Calculated properties

[GFN1-xTB (tight binding)] 2H-elemental silver: elastic tensor component C44 = 23.82 GPa, Poisson's ratio ν_H in the Hill approximation = 0.397, polycrystalline longitudinal sound velocity = 3.928 km s⁻¹, transverse sound velocity v_t of the polycrystalline aggregate = 1.622 km s⁻¹, Debye temperature from elastic constants = 205.1 K [measured: Ag (Fm-3m): longitudinal speed of sound = 3650 m/s, or 3.65 km/s (298 K), transverse speed of sound = 1640 m/s; Ag (fcc, Fm-3m): Poisson's ratio = 0.37 (298 K); Ag (phase not stated): Debye temperature = 225 K (bulk value, not surface)]
[MACE-MPA-0 (machine-learned potential)] trigonal EuCd2PSb (space group P3m1): VRH shear modulus G = 20.57 GPa, modulus of elasticity (Hill average) = 53.73 GPa, elastic tensor component C11 = 77.81 GPa, elastic tensor component C12 = 37.85 GPa, elastic tensor component C13 = 28.84 GPa, elastic tensor component C33 = 70.12 GPa